Simulation summary

Q: What does ωB97M(2) with measured sublimation enthalpies give for the reaction Mo((CH3)3CN)2Cl2(g) + 1/3 O3(g) → Mo(s) + 2 CH3C(CH3)NH(g) + 1/2 C2H4(g) + CO(g) + 2 HCl(g) (remark: the same calculation in ωB97M-V missed its lab check)?
A: The reaction enthalpy at 298 K is 0.62 eV.